Computed values

Formula; Symmetry; System; Functional; Remark; Result
monoclinic zirconium(IV) oxide; P21/c, no. 14; Al–Si defect pair (Al(Zr)–Si(Zr)), charge 0, spin 1/2, about C1 symmetry, nucleus: Si with 4 O at 1.64 to 1.66 Å, part of the defect, 2.89 Å from the atom with the most spin; r2SCAN on HSE06 geometries; "a lower, rearranged state exists; the isotropic part lacks core polarization"; "isotropic part of the ²⁹Si hyperfine tensor 19.8 MHz; anisotropic HF interaction constant b for ²⁹Si (defined by A∥ = a + 2b) -0.56 MHz"
the aqueous equilibrium [Ge(OH)6]²⁻ + C6H6O ⇌ [Ge(C6H5O)(OH)5]²⁻ + H2O; -; ligand, in any protonation state: phenolate; ωB97M-V/SMD//B3LYP-D4 with 12 explicit outer waters; not checked against measurements, and ωB97M-V/SMD's mean absolute error on binding constants is 2.5 log units; "log K_eq at 25 °C 2.0; Δ_rG° at 25 °C -11.4 kJ mol⁻¹"
transition state of the gas-phase protolysis WH2Cp2 + CH3SH → WH(CH3S)Cp2 + H2; -; singlet-state reaction; ωB97X-D3(BJ); -; "length of the forming H–H bond 0.80 angstrom; Mayer bond order (MBO) of the H–H bond being formed 0.73"
amorphous In-Ga-Zn oxide (In:Ga:Zn = 4:1:1); -; "O atom (bonded to 4 In; 3.77 Å from the defect) at interstitial H (charge -1; as a hydroxyl; nearest metals Zn at 2.4 Å, In at 2.6 Å, In at 2.7 Å, In at 3.0 Å and In at 3.3 Å)"; HSE06 on r2SCAN geometries; "such values missed their lab check; a learned potential made the glass; metals trap two of the electrons, and in HSE06 such forms are almost never as stable as charge +1; includes a lasting rearrangement of the glass"; NQCC C_Q for ¹⁷O -1.03 MHz
a-GaZnO (Ga:Zn = 2:1); -; "O atom (bonded to 2 Ga and 1 Zn; 3.96 Å from the defect) at interstitial H (charge +1; as a hydroxyl; nearest metals Ga at 2.3 Å, Zn at 2.5 Å, Zn at 2.5 Å, Ga at 2.9 Å and Ga at 3.1 Å)"; LAK on r2SCAN geometries; "such values missed their lab check; a learned potential made the glass"; NQCC C_Q for ¹⁷O 5.70 MHz
the reaction Ir(EtCp)(chd)* + O* → Ir(chd)* + cyclo[C(CH2CH3)(O)CHCHCHCH]* on Ir(100); -; chd: 1,3-cyclohexadiene; harmonic transition-state theory on r2SCAN+rVV10//rev-vdW-DF2; "the same calculation in rev-vdW-DF2 missed its lab check on barriers; DFT didn't follow the whole path"; lg(k_rev/s⁻¹) at 300 °C, site-normalised, unit coverages -21.7
HfO2/SiO2 gate stack on Si(001); -; "O vacancy (charge +2; 0.1 Å into the amorphous SiO2 from the SiO2/HfO2 interface nearest the channel's upper face; nearest its centre are O at 1.7 Å, O at 2.3 Å and Hf at 2.3 Å) in a stack"; PBEsol on HSE06 geometries; "atoms' shifts narrowly missed their lab check; one small model of the interface; includes a wider rearrangement of the stack"; "defect-induced initial-state O 1s CLS of a single atom at 3.7 Å from the centre of the defect 0.75 eV; defect-induced initial-state Si 2p CLS of a single atom at 3.9 Å from the centre of the defect 0.63 eV; defect-induced initial-state O 1s binding-energy shift for one atom 4.0 Å from the defect center (lower-valued of 2 site types at that distance) 0.11 eV; defect-induced O 1s XPS binding energy shift in the initial-state approximation for the one atom of the higher-valued of 2 types located 4.0 Å from the center of the defect 0.77 eV"
chlorine at the Σ27 (115)[1-10] symmetric tilt grain boundary in fcc Cu; -; substitutional at Cu site, 1.0 solute atoms/nm²; r2SCAN + Landauer transport; "this method missed its lab check on pure metals' clean boundaries; may depend on the cell's size; the solute changed the boundary's structure; may not be converged; the boundary changed form in its last relaxation"; "solute-induced increase in specific grain boundary resistance 0.134 fΩ m²; Sharvin-corrected specific resistance 0.255 fΩ m²; average reflection probability R 22.4 %; Landauer conductance per unit area 0.8766 ×10¹⁵ S/m²"
wolfram (W); Im-3m, no. 229; Cr_W at the (112) CTB; PBEsol on r2SCAN geometries; "not checked against measurements; the guest's magnetic state differs between sites; this method finds another magnetic state"; "E_seg at the site nearest the fault plane, negative for binding 0.090 eV; segregation energy at the lowest-energy site near the fault (negative = bound) -0.110 eV"
ligand redistribution MoHF5(g) + SiH4(g) → MoH2F4(g) + SiH3F(g); -; -; ωB97X-D3(BJ); -; "new Si–F bond length in the second product 1.61 angstrom; BO_Mayer(Si–F) of the new bond in product 2 1.06; Hirshfeld atomic charge of Si in the second reaction product 0.43 e"
monoclinic hafnium(IV) oxide; -; Si–Si defect pair (Si(Hf)–Si(Hf)), charge +1, spin 1/2, about C1 symmetry, nucleus: O with 3 Hf at 2.07 to 2.17 Å and 1 O at 2.13 Å, 2.13 Å from the atom with the most spin; PBEsol on HSE06 geometries; -; "¹⁷O hyperfine coupling (A_xx + A_yy + A_zz)/3 -51.1 MHz; ¹⁷O dipolar hyperfine coupling T (A∥ = a_iso + 2T) -66.1 MHz; ¹⁷O C_Q -5.44 MHz; N↑ − N↓ in the atom's Voronoi cell 0.418 electrons"
bare α-Al2O3 (0001) substrate; -; O atom (bonded to C and Ti) of intact adsorbed Ti(OMe)4, 0.73 nm⁻² coverage; r2SCAN on r2SCAN+rVV10 geometries; -; "ground-state QTAIM charge of O -1.10 e; O Bader charge (core-hole state, incl. hole charge) -0.69 e; change in adsorbate Bader electron population from the ground state to the core-hole state (overestimates electron transfer) 0.29"
a-SiO2 (1 OH : 6 Si) with a single Ir interstitial; -; cell average, taking the minimum-energy configuration from each cell; DD-PBE0 on r2SCAN geometries; "not checked against measurements; the glass is a bond-switching model"; "(3+/2+) charge transition level above the VBM 1.80 eV; (0/1-) charge transition level above the VBM 6.79 eV"
Si0.5Ge0.5(100), with OH on each dimer's Si and H on its Ge, on alternate sides of the row; -; band of the Ge-H stretch of GeH bonded to Ge and two Si (one mode per cell) at the reacting site before the step O-H* + MoO2Cl2 → O-MoO2Cl* + HCl, cell area 1.2 nm²; DFT-PBEsol; one random arrangement of the alloy; mean bond distance of the stretching bonds 1.553 angstrom
3C-carborundum; -; interstitial K diffusion, path: the lowest for long-range travel, charge +1; DFT-r2SCAN; "a change of spin could lower the barrier; not checked against measurements"; "migration energy E_m at ΔV/V_0 = -1.5% (hydrostatic) 1.639 eV; migration energy E_m at ΔV/V_0 = +1.5% (hydrostatic) 1.506 eV; diffusion barrier with -2% equibiaxial strain applied in the (001) plane (most favourable orientation) 1.618 eV; diffusion barrier with +2% equibiaxial strain applied in the (001) plane (most favourable orientation) 1.427 eV; lowest migration barrier over all orientations with uniaxial stress along [110] giving -1% strain 1.663 eV; lowest migration barrier over all orientations with uniaxial stress along [110] giving +1% strain 1.627 eV"
layered hexagonal ZnO alloyed with Cd (8.33% of the cation sublattice), flat layers imposed; -; pinned to the wurtzite polymorph's (0001) surface mesh, biaxial in-plane strain of +2%, cation disorder from a single Zn44Cd4O48 SQS; DFT (LDA); not checked against measurements; "a-axis lattice parameter 3.282 angstrom; unit-cell edge c 4.694 angstrom"
α-cristobalite SiO2(101) surface with 4.9 single silanol groups per nm²; -; band of the Si-O stretch of OH bonded to Hf and Si (one mode per cell) at the reacting site after the step O-HfCl3* + H → O-HfCl2* + HCl (earlier: HfCl4 binds at O-H and loses Cl as HCl), cell area 1.6 nm²; rev-vdW-DF2; the product may have lower forms; mean bond distance of the stretching bonds 1.693 angstrom
reaction Ni(iPr-dad)2* → Ni(CH3CH(CH3)NCHCHNC(CH3)CH3)(iPr-dad)* + H* on Al/Ni-terminated NiAl(110) precovered with 8.5 H per nm²; -; 1.64 nm² cell, iPr-dad: 1,4-diisopropyl-1,4-diazabutadiene; harmonic transition-state theory on rev-vdW-DF2; "this method missed its lab check on clean surfaces' barriers; may be too fast, as any rise to the separated fragments isn't counted"; "log10(k_f/s⁻¹) at 200 °C 4.7; log10(k_f/s⁻¹) at 300 °C 6.0; log10(k_f/s⁻¹) at 400 °C 6.9"
CH3C(CH2)(CH3)N adsorbed on Si-terminated Mo3Si(110) with 14.8 × 10¹⁴ atoms/cm² of predeposited Si; -; surface cell area 1.35 nm²; rev-vdW-DF2; "this method missed its lab check on clean surfaces; the surface itself rearranges; an adsorbed state may be short-lived; the layer has a lower arrangement that the search missed"; "ΔE_form with CH4, NH3 and H2 gases as the energy reference 2.09 eV; adsorption energy penalty vs. the clean surface (positive = weaker binding) -0.08 eV"
a-InGaZnO (In:Ga:Zn = 2:1:3); -; "Zn atom (bonded to 5 O; 3.51 Å from the defect) at an O vacancy (charge 0; the missing O was bonded to 2 In and 1 Zn; nearest metals In at 1.7 Å, In at 2.2 Å, Zn at 2.4 Å, In at 3.0 Å and In at 3.1 Å)"; DFT-r2SCAN; "such values missed their lab check; a learned potential made the glass"; "⁶⁷Zn quadrupole coupling C_Q (eQV_zz/h) 7.2 MHz; η (EFG) 0.33"
the reactant complex of the gas-phase ligand exchange RhCl3 + BBr3 → RhBrCl2 + BBr2Cl; -; singlet; PW6B95-D3(BJ)//ωB97X-D3(BJ); "not checked against measurements; a ground state's spin is unsure"; enthalpy relative to the separated reactants at 298 K -68.0 kJ mol⁻¹
the gas-phase dissociative ionization e⁻ + Pt(OH)(acac) → Pt(acac) + OH⁺ + 2 e⁻; -; acac: acetylacetonato; PBE0-D3(BJ)//ωB97X-D3(BJ); not checked against measurements; thermodynamic threshold energy at 0 K 16.53 eV
amorphous In-Ga-Zn oxide (In:Ga:Zn = 1:3:6); -; "O atom (bonded to 1 In and 3 Zn; 3.96 Å from the defect) at interstitial H (charge -1; as a hydroxyl; nearest metals Zn at 2.4 Å, In at 2.6 Å, Ga at 2.6 Å, Ga at 2.6 Å and Zn at 2.7 Å)"; DFT-r2SCAN; "not checked against measurements; a learned potential made the glass; metals trap two of the electrons, and in HSE06 such forms are almost never as stable as charge +1; without the cell's charged background, about 0.2 eV higher per unit of positive charge; with the core hole its sign may differ"; "initial-state O 1s binding energy relative to the average for oxygen in the defect-free film 0.17 eV; initial-state chemical shift of the O 1s XPS binding energy from the same atom's defect-free value 0.02 eV"
NbSi2; P6222; dissolved Sb, rich limits set by the pure elements or spontaneous vacancies, ignoring other compounds; RPBE on r2SCAN geometries; not checked against measurements; "equilibrium E_a for interstitial diffusion from the ground-state site, Nb-rich 6.00 eV; equilibrium E_a for interstitial diffusion from the ground-state site, Si-rich 5.21 eV"
a shorted capacitor of polar (Pca21) Hf0.5Zr0.5O2 (001) between W(110) electrodes; -; 8 cation planes thick, ordered alloy, bcc W strained to fit the film, abrupt single-domain model, polarization counted from cubic fluorite, with Pt in place of the metal of the electrode's first plane at its top interface, polarized toward the top interface, at the interface that the polarization points away from; r2SCAN+rVV10; "not checked against measurements; an electrode reconstructed"; "vertical distance between the outermost film cations and the electrode's surface plane 2.83 angstrom; first-layer buckling of the electrode 0.23 angstrom; Bader charge per unit area of the electrode half nearer the interface 3.67 e/nm²; average net charge on the film's outermost oxygen atoms from Bader analysis -1.25 e; greatest out-of-plane protrusion of the film's O atoms past its interfacial cation layer 1.51 angstrom"
hexagonal lanthanum sesquioxide; -; substitutional Sn impurity at the La site (Sn(La)), M_tot = 0 μ_B at q = +1, M_tot = 1 μ_B at q = 0, metastable state at q = 0; DFT-r2SCAN; "one charge is never the lowest (negative U); one vibration describes it poorly; from an extrapolated curve; such values missed their lab check"; S_HR in charge state 0, from the geometry of charge state +1 76
Hf-site Ga near the a-HfO2/a-In3GaZn2O8 interface; -; 5.8 Å from interface 2 in a-HfO2, coordinated by 6 O; TASK; "one site in one model; involves a charge at which the stack's own anions bond to each other; the same calculation in HSE06 missed its lab check"; effective correlation energy U for defect charge q = 0 -0.57 eV
a-GaZnO (Ga:Zn = 5:1); -; "Ga atom (bonded to 5 O; 2.75 Å from the defect) at interstitial H (charge +1; as a hydroxyl; nearest metals Ga at 2.4 Å, Zn at 2.5 Å, Zn at 2.5 Å, Ga at 2.6 Å and Ga at 2.8 Å)"; DFT-r2SCAN; "not checked against measurements; a learned potential made the glass; without the cell's charged background, about 0.2 eV higher per unit of positive charge; with the core hole its sign may differ"; "initial-state Ga 1s binding energy relative to the average for gallium in the defect-free film 0.22 eV; initial-state chemical shift of the Ga 1s XPS binding energy from the same atom's defect-free value 0.24 eV"
cubic yttrium sesquioxide; Ia-3, no. 206; Si–vacancy defect pair (Si(Y)–V(Y)), net charge -1, electron spin 1/2, host Y sites with 6 bonds to O averaging 2.28 Å and 6 averaging 2.28 Å, symmetry close to C1; DD-PBE0 on HSE06 geometries; this charge is never the stable one; "total spin population on the O atoms 1.02 electrons; total spin population on the Si atoms 0.00 electrons; total spin population on the Y atoms -0.02 electrons"
an extra Ag atom in amorphous SiO2 of ordinary density, built by bond switching; -; charge 0, mean over cells; DFT-r2SCAN; the glass is a bond-switching model; "Bader charge of Ag in the initial state of the migration 0.10 e; net magnetic moment (spin) before the hop 1 μ_B; nearest-neighbour distance of Ag in the initial state of migration 3.21 angstrom; elastic strain energy of the glass network at the start of migration 0.00 eV"
isolated (0001)-oriented La2O3 film with 6 cation layers, taken from the hexagonal P-3m1 structure; -; indexed on a 3.9 × 3.9 × 6.1 Å cell, 2×2 cell, bare, doped with 1 Hf for La and 1 N for O per 53 Å² cell, dopants in the second cation layer; LDA on r2SCAN+rVV10 geometries; not checked against measurements; "solution energy (taking up monoclinic HfO2 and NH3 and giving off hexagonal La2O3 and H2O) 3.370 eV per Hf; change in vacuum-level offset upon doping (face nearer the dopants minus far face) 0.14 eV"
surface reaction cyclo[CH(SiI2)CHCHCHCH](ads) → cyclo[CH(SiI)CHCHCHCH](ads) + I(ads) on Ti5Si3(0001) with mixed Si/Ti termination; -; -; RPBE//rev-vdW-DF2; "the surface itself rearranges; the program warned about an electronic state"; barrier height from the adsorbed reactant to the transition state 0.55 eV